DFT results

tetragonal N2PdY2 in I4/mmm by MACE-MPA-0 (machine-learned potential) -> polycrystalline shear modulus in the Voigt-Reuss-Hill approximation 69.38 GPa, Hill-averaged Young's modulus 176.2 GPa, single-crystal elastic constant C11 247.5 GPa, single-crystal elastic constant C12 71.28 GPa, single-crystal elastic constant C13 68.62 GPa, single-crystal elastic constant C33 236.6 GPa
orthorhombic Hf2Pb3Zr in Cmmm by PET-OMat-S (machine-learned potential) -> polycrystalline shear modulus in the Voigt-Reuss-Hill approximation 26.24 GPa, Hill-averaged Young's modulus 71.11 GPa, isotropic Poisson ratio (VRH) 0.355, longitudinal acoustic velocity (polycrystalline average) 3.077 km s⁻¹, aggregate shear-wave velocity VS 1.459 km s⁻¹, elastic Debye temperature θD 169.4 K